DFT results

compound & space group & case & experiment & theory & remark & magnetic moment [μB per atom] \\
\hline
LaFe3B4O12 & R32 & - & - & GGA-PBEsol & not the ground state & 0.75 \\
Ni & - & +2.25% [110]/[001] shear strain & unstrained Ni (fcc, Fm-3m): saturation moment per atom 0.61 μB (298 K) & r²SCAN & - & 0.74 \\
cubic perovskite RbMnF$_3$ & - & +1.6% (001) biaxial strain & - & GGA-PBE & - & 0.00 \\
Cu3Zn2O5 & R-3m & - & - & LDA & - & 0.00 \\
HfV$_2$O$_6$ & #21 & (100)-plane biaxial strain: -3%, cell clamped out of plane & - & vdW-DF-C09 & - & 0.22 \\
CsK$_3$Cr$_2$F$_{12}$ & #115 & - & - & r²SCAN & - & 0.22 \\
KLaRu$_2$O$_6$ & #123 & +2.4% [110]/[001] shear strain & - & AM05 & doubtful & 0.00 \\
Mo2Fe & Fmmm & +2% uniaxial strain along [001] & - & GGA-PBE & - & 0.71 \\
NiFe & #166 & uniaxial strain ε = +2% along [11-20] & unstrained Fe0.5Ni0.5 (alloy, Fm-3m): saturation moment per atom 1.56 μB (single crystal, 300 K, disordered, volume magnetization) & GGA-PBEsol & - & 1.55 \\
Fe3GaB & Pm-3m & - & - & WC & - & 0.81 \\
VPtTe$_4$ & #10 & -1% (001) biaxial strain & - & PBE+D3(BJ) & - & 0.27 \\
VW$_3$S$_7$Se & #156 & using the NbW$_3$S$_7$Se cell parameters & - & rev-vdW-DF2 & - & 0.06 \\
CuIn$_2$O$_4$ & #227 & - & - & GGA-PBEsol & - & 0.14 \\
K$_2$MoCl$_6$ & #225 & +0.75% (111) biaxial strain & - & GGA-PBE & - & 0.22 \\
SnReSe$_4$ & #164 & - & - & r2SCAN+rVV10 & - & 0.42 \\
CaCr$_3$V$_4$O$_{12}$ & #2 & - & - & r²SCAN & - & 0.80 \\
MgCo$_3$Ni$_3$Sn$_6$ & #35 & (001)-plane biaxial strain: +1.6%, cell clamped out of plane & - & GGA-PBE & - & 0.11 \\
AlMoCo$_6$ & #187 & (11-20)-plane biaxial strain: +1.6%, cell clamped out of plane & - & GGA-PBE & - & 0.63 \\
V2O2ClBr & - & sheet & - & GGA-PBE & - & 0.67 \\
FeCoO$_2$ & #123 & -0.75% (001) biaxial strain & - & GGA-PBEsol & not the ground state & 1.73 \\
SrV$_2$As$_2$O$_{10}$ & #43 & - & - & r²SCAN & - & 0.13 \\
MoVS$_2$Se$_2$ & #187 & using the MoReS$_2$Se$_2$ cell parameters & - & r²SCAN & - & 0.17 \\
MnVO$_3$F$_2$ & #11 & - & - & r²SCAN & - & 0.57 \\
MnBi2Te4 & R-3m & - & - & PBE+D3(BJ) & not the ground state & 0.71 \\
MnCl$_2$ & #12 & - & - & rVV10 & - & 0.00 \\
CuFeP & #189 & P = 6 GPa & - & GGA-PBEsol & - & 0.57 \\
CoVS$_2$Br$_2$ & - & atomically thin sheet, in-plane ε$_{xx}$ = ε$_{yy}$ = +1.5% & - & HSEsol & - & 0.33 \\
PtNiCu$_2$ & #8 & - & - & GGA-PBEsol & doubtful & 0.05 \\
Co$_4$Pt$_3$Pd & #47 & P = 4 GPa & - & LDA & - & 1.04 \\
VSe$_2$ & - & atomically thin sheet & - & GGA-PBEsol & - & 0.16 \\
HfWCoSi$_2$ & #119 & - & - & r2SCAN+rVV10 & - & 0.39 \\
NiCl$_2$ & #102 & - & - & GGA-PBE & - & 0.00 \\